First-principles data

When SSeSi (P2₁/c, No. 14) is calculated with HSE06, the high-frequency relative permittivity is 4.63, the index of refraction is 2.15, the birefringence Δn is 0.336, the reflectance R (hν < E_g) is 0.134 and the α_el is 9.81 Å³ per formula unit.
We ran r2SCAN+rVV10 on FeSe₂Tl (C2/m, No. 12) (at 300 K) and found that its median mean free path (MFP) of heat-conducting phonons is 2.7 nm, its median phonon group velocity (heat-carrying modes) is 1.3 km s⁻¹ and its median relaxation time τ of the heat carriers is 2.0 ps.
When Ga₂MgSe₂Te₂ (P1, No. 1) is calculated with r2SCAN+rVV10 and r2SCAN, the α_e is 0.421, the electron-polaron binding energy E_b is 12 meV, the polaron mass for electrons is 0.22 m_0, the Fröhlich electron-phonon coupling parameter for holes is 0.895, the binding energy of the hole polaron is 26 meV and the polaron mass for holes is 0.82 m_0.
We ran r2SCAN+rVV10 on CdIn2SnAs4 (I-42m) (at 600 K) and found that its phonon thermal conductivity along the a axis is 5.1 W/m-K, its lattice thermal conductivity κ_l in the b direction is 5.1 W/m-K and its κ_L along c is 5.0 W/m-K.